First-principles data

- SiCl2F2 adsorbed on Si-terminated NiSi2(111): rev-vdW-DF2 length of the F–Si bond in the adsorbed state 1.58 angstrom, length of the Si–Cl bond in the adsorbed state 2.02 angstrom